Sr2CdMoO6 in P21/c / r²SCAN / formation enthalpy -2.5 eV atom⁻¹
La3AsN in Pnma / r²SCAN / formation enthalpy -1.3 eV atom⁻¹
Cs2Ni5Co2O6(AsO4)2 in P-1 / r2SCAN+U+rVV10 / formation enthalpy -1.4 eV atom⁻¹
Ba3GeO4 in R3m / r²SCAN / formation enthalpy -2.5 eV atom⁻¹
SnLa<sub>2</sub>CaO<sub>6</sub> in P2<sub>1</sub>/c, monoclinic / r2SCAN+rVV10 / formation enthalpy -3.2 eV atom⁻¹
RhFe<sub>2</sub>BO<sub>6</sub> in P2<sub>1</sub>/c, monoclinic / r2SCAN+U / formation enthalpy -1.8 eV atom⁻¹
AgNaRbSbSe<sub>4</sub> in I-4, tetragonal / r2SCAN+rVV10 / formation enthalpy -0.7 eV atom⁻¹
Nb<sub>2</sub>SnInS<sub>4</sub> in P-3m1, trigonal / r2SCAN+rVV10 / formation enthalpy -1.0 eV atom⁻¹
ScAsSe in P4/nmm / r²SCAN / formation enthalpy -1.4 eV atom⁻¹
AgYBa<sub>2</sub>O<sub>3</sub>Te in P4/nmm, tetragonal / r²SCAN / formation enthalpy -2.6 eV atom⁻¹
Nb3V2Te4 in Cm / r2SCAN+rVV10 / formation enthalpy -0.5 eV atom⁻¹
Sn<sub>2</sub>TeI<sub>2</sub> in R-3m, rhombohedral / r2SCAN+rVV10 / formation enthalpy -0.4 eV atom⁻¹
La<sub>14</sub>NaKGe<sub>7</sub>Te<sub>8</sub> in R3m, rhombohedral / r²SCAN / formation enthalpy -1.4 eV atom⁻¹
CsVN2 in Fd-3m / r2SCAN+rVV10 / formation enthalpy -1.0 eV atom⁻¹
Mg<sub>2</sub>CaAsP in P2<sub>1</sub>/c, monoclinic / r²SCAN / formation enthalpy -1.1 eV atom⁻¹
TlGe2PH4Cl6 in P21 / r2SCAN+rVV10 / formation enthalpy -0.7 eV atom⁻¹